hybrid DFT (HSE06) predicts that CsThSe2 (space group P6_3/mmc) has a calculated bandgap energy of 0.00 eV.
GW (G0W0@r²SCAN) predicts that brookite TiO2 (space group Pbca) has a calculated bandgap energy of 3.92 eV. When it is measured, the band gap is 3.26 eV (brookite).
DFT (r2SCAN) predicts that Mg3Cu2 (space group R-3) has a calculated bandgap energy of 0.00 eV.
hybrid DFT (HSE06) gives KAuBr2 (space group R-3m) a calculated bandgap energy of 4.42 eV.